Calculated properties

compound  functional  remark  result  experiment
P4/mmm MnGa(001) on P-4m2 CdZnTe2(001) [zincblende (100)]  r²SCAN+rVV10 with HSE06 band edges  this method failed a lab check: a barrier's change between two metals on one substrate  electron barrier 1.13 eV; hole barrier 0.40 eV  -
interface between Ti2Ga3 and H-terminated diamond(110)  r²SCAN with HSE06 band edges  this method failed its lab check  electron barrier 4.87 eV; hole barrier 0.42 eV  -
amorphous LaLuO3 on Si(001)  r²SCAN with dielectric-dependent hybrid r²SCAN band edges  a learned potential made the glass; this method failed its lab check  hole barrier 2.40 eV; photoemission threshold 3.07 eV  the interface of Si with LaLuO3 (amorphous): valence band offset 2.1 eV (Si's edge is the higher, film, internal photoemission and photoconductivity)
junction between SrHfO3 and Ba0.5Sr0.5Zr0.75Ti0.25O3 on Ba0.5Sr0.5Zr0.75Ti0.25O3(001)  a dielectric-dependent hybrid with spin–orbit coupling  -  hole barrier from the first layer into the second -0.281 eV; computed first layer's gap 6.431 eV; computed second layer's gap 4.444 eV  -